rev-vdW-DF2 gives Ru(tmm) adsorbed on Al/Ru-terminated RuAl(110) (tmm: trimethylenemethane) a C-H bond length of the adsorbed species of 1.16 Å.
rev-vdW-DF2 gives the SiH₃CH₃ adsorbate on a tetragonal WSi₂(112) slab with Si termination and a pre-existing Cl adlayer of 8.0 atoms nm⁻² (1.24 nm² cell) (remark: the surface itself rearranges; the layer rearranges into a lower form than its reference; may include a further rebuilding of the surface) a C-H bond length of the adsorbed species of 1.10 Å, a C-Si bond length of the adsorbed species of 1.88 Å and a maximum Si-H bond length within the adsorbate of 1.50 Å.
rev-vdW-DF2 predicts that C₂H₆ on Al-terminated Ni₂Al₃(10-11) has a C-H bond length of the adsorbed species of 1.10 Å and a carbon–carbon bond length in the adsorbate of 1.52 Å.